{"compound": "interstitial H near the interface of Al2O3 on cation-terminated In0.5Ga0.5As(001)", "system": "0.1 Å into the amorphous Al2O3 from interface 1, the upper cation-terminated (001) face of In0.5Ga0.5As against Al2O3, bonded to 1 O at charge +1, bonded to 1 O at charge -1", "method": "r2SCAN", "remark": "one site in one model; one charge is only metastable; the H stays a proton, with its electrons on the stack's own atoms; the same calculation in HSE06 missed its lab check", "+1/0 CTL relative to the In0.5Ga0.5As VBM [eV]": 0.99, "+1/-1 CTL relative to the In0.5Ga0.5As VBM [eV]": 0.81, "0/-1 CTL relative to the In0.5Ga0.5As VBM [eV]": 0.63}
{"compound": "non-crystalline InGaZnO4 formed by cooling at 3 kelvin per picosecond", "system": "O atom (bonded to 3 In and 1 Ga at 1.80 to 2.52 Å), defect-free, quenched sample 6", "method": "LAK on r2SCAN geometries", "remark": "such values missed their lab check; a learned potential made the glass; the sign means little, as η is near 1", "oxygen-17 quadrupolar coupling C_Q [MHz]": -2.13}
{"compound": "hafnon (hafnium orthosilicate)", "system": "(Si_Hf + Y_Hf) complex, charge -2, spin 1/2, about C1 symmetry, nucleus: O with 2 Si at 1.65 to 1.75 Å and 1 Hf at 2.31 Å, 1.75 Å from the atom with the most spin", "method": "HSE06", "Fermi contact hyperfine coupling a_iso of ¹⁷O [MHz]": -73.6, "anisotropic part b of the ¹⁷O hyperfine interaction (A∥ = a_iso + 2b) [MHz]": -7.36, "¹⁷O quadrupolar coupling constant CQ [MHz]": -4.89, "asymmetry parameter η": 0.67, "local spin population from Voronoi analysis [electrons]": 0.047, "spin-up minus spin-down s occupation in the atom's PAW sphere [electrons]": 0.008}
{"compound": "amorphous gallium zinc oxide with an atomic Ga:Zn ratio of 2:1", "system": "Ga atom (neighbours O at 1.81, 1.87 and 1.91 Å; nearest metal Zn at 3.00 Å; 1.74 Å from the defect) with the most spin in its sphere at an O vacancy (charge +1; the missing O was bonded to 2 Ga and 1 Zn; nearest metals Ga at 1.7 Å, Ga at 1.8 Å, Zn at 2.1 Å, Zn at 3.1 Å and Ga at 3.3 Å)", "method": "LAK on r2SCAN geometries", "remark": "not checked against measurements; a learned potential made the glass; the isotropic part lacks core polarization; this form is never the stable one in HSE06", "isotropic average Tr(A)/3 of the ⁶⁹Ga hyperfine tensor [MHz]": 1685, "smallest-magnitude principal value of the ⁶⁹Ga hyperfine tensor [MHz]": 1623, "intermediate-magnitude ⁶⁹Ga A-tensor principal component [MHz]": 1624, "⁶⁹Ga hyperfine tensor eigenvalue of greatest magnitude [MHz]": 1809}
{"compound": "a-InGaZnO (In:Ga:Zn = 1:2:1)", "system": "O vacancy holding one H (charge 0; with one electron trapped on metals)", "method": "r2SCAN", "remark": "not checked against measurements; a learned potential made the glass; such forms are almost never the stable ones; some sites may ionize in a larger cell; some sites have a separate and much higher structure than the next lower charge's", "standard deviation σ of the entire electron paramagnetic resonance spectrum due to indium, gallium and hydrogen hyperfine splittings, mean of 21 sites [mT]": 307.3, "smallest overall electron spin resonance rms line width due to In, Ga and H hyperfine structure among 21 sites [mT]": 58.0, "greatest overall electron spin resonance rms line width due to In, Ga and H hyperfine structure among 21 sites [mT]": 832.0, "spread in overall ESR rms width from combined In, Ga and H hfs (1σ over 21 sites) [mT]": 232.8}
{"compound": "the aqueous cleavage of the Si-O bond of Si(OH)F2-OSi(OH)3 (a cluster model of SiO2) by two HF", "system": "3 further explicit waters, etchant at 1 mol/L, its parts already together, associative path", "method": "r2SCAN-D4/SMD//B3LYP-D4", "remark": "this method missed its lab check", "Gibbs free energy change for forming the third intermediate (adduct) from the isolated reactants at 25 °C [kJ/mol]": -6.8, "ΔG(separated reactants → adduct Int4) at 25 °C [kJ/mol]": -17.1, "Gibbs energy change from the separated reactants to the fifth transition state (Si–O bond rupture) at 25 °C [kJ/mol]": 0.7, "ΔGPC relative to isolated reactants (T = 25 °C) [kJ/mol]": -12.7}
{"compound": "table salt", "space_group": "#225", "system": "in tension along [100], other stresses relaxed", "method": "r2SCAN", "remark": "past the first instability in r2SCAN", "relative change in volume ΔV/V0 under 10.6% tensile strain [%]": 7.7, "relative change in volume ΔV/V0 under 11.2% tensile strain [%]": 8.2, "relative change in volume ΔV/V0 under 11.9% tensile strain [%]": 8.6, "relative change in volume ΔV/V0 under 12.5% tensile strain [%]": 9.1, "relative change in volume ΔV/V0 under 13.1% tensile strain [%]": 9.6, "relative change in volume ΔV/V0 under 13.8% tensile strain [%]": 10.1}
{"compound": "reaction Al(CH3CH(CH2)CH3)3Cl* + Co(tmeda)Cl* → Co(CH3CH(CH2)CH3)(tmeda)Cl* + Al(CH3CH(CH2)CH3)2Cl* on Al/Co-terminated CoAl(110)", "system": "tmeda: tetramethylethylenediamine", "method": "harmonic transition-state theory on rev-vdW-DF2", "remark": "this method missed its lab check on barriers; a bond is so stretched that an adsorbate may be little more than its pieces; only an estimate, as no saddle converged", "log10(k_rev/s⁻¹) at 300 °C, per site at unit coverages": -10.6}
{"compound": "amorphous indium zinc oxide with an atomic In:Zn ratio of 1:2", "system": "In atom (with a share of the trapped electrons; neighbours O at 2.14, 2.15 and 2.20 Å; nearest metal Zn at 2.58 Å; 1.81 Å from the defect) at an O vacancy (charge 0; the missing O was bonded to 2 In and 2 Zn; nearest metals In at 1.8 Å, Zn at 1.8 Å, Zn at 2.5 Å, In at 2.7 Å and Zn at 3.1 Å)", "method": "LAK on r2SCAN geometries", "remark": "such values missed their lab check, which had only other elements; a learned potential made the glass", "¹¹⁵In NQCC (C_Q) [MHz]": 410, "electric field gradient asymmetry parameter": 0.50}
{"compound": "diamond(100)-(2×1), with one H on each dimer atom, after adsorbing 2.0 O per nm²", "system": "removal of one surface atom as CH(g), 1.01 nm² cell", "method": "r2SCAN+rVV10", "remark": "not checked against measurements; a rebuilt layer, which a real surface needn't reach; an upper bound", "lowest-energy removal cost among the sites examined, any ligands taken off the surface [eV]": 8.41}
{"compound": "hydroxylated (-111)-oriented monoclinic HfO2 surface with 2.3 × 10¹⁴ terminal and 2.3 × 10¹⁴ bridging OH per cm²", "system": "band of the rock of CH2 bonded to two C (mixed with the rock of CH3 bonded to C; one mode per cell) at the reacting site after the step O-H* + Ru(EtCp)(dmpd) → O-Ru(EtCp)* + Hdmpd (dmpd = 2,4-dimethylpentadienyl), 1.3 nm² cell", "method": "r2SCAN+rVV10", "remark": "the product may have lower forms", "proportion of the band due to the named motion [%]": 48}
{"compound": "gallium(III) nitride", "system": "point defect Ir_Ga, charge -1, spin 3/2, about C3v symmetry, nucleus: Ir with 4 N at 2.11 to 2.14 Å, part of the defect and with the most spin", "method": "r2SCAN on HSE06 geometries", "local spin population from Voronoi analysis [electrons]": 1.932}